Calculated properties

Within vdW-DF2, CsCl-type CsI in Pm-3m is found to have a computed band gap E_g of 3.43 eV. In the lab, it shows a band gap of 6.4 eV (B2 (CsCl type), at zero pressure).